DFT results

| Formula | Space group | Functional | Remark | CBM effective mass [m0] |
|---|---|---|---|---|
| BaSrScSbO6 | F-43m | DFT (PBEsol) | - | 0.58 |
| Ag2HgZrSTe3 | Cm | r2SCAN meta-GGA | - | 0.37 |
| SrLa2SnO6 | No. 146 | r2SCAN meta-GGA | - | 0.56 |
| KAsF4 | No. 5 | r2SCAN meta-GGA | - | 1.69 |
| CdZn7S6Se2 | No. 156 | DFT (PBEsol) | - | 0.15 |
| NaRbBi2O4 | No. 5 | DFT (PBEsol) | - | 0.56 |
| Cs2SI3ClBr2 | Fmm2 | DFT (PBEsol) | - | 0.30 |
| CaZn3S4 | No. 38 | r2SCAN meta-GGA | - | 0.20 |
| Cu2MnTiS2Se2 | No. 42 | DFT (PBEsol) | not the ground state; doubtful | 0.75 |
| Ca2LaTaO6 | No. 12 | TM | - | 0.75 |
| MgZnAl4O8 | R3m | r²SCAN+D3(BJ)-ATM | - | 0.38 |
| YCuS2 | No. 10 | r2SCAN meta-GGA | - | 0.46 |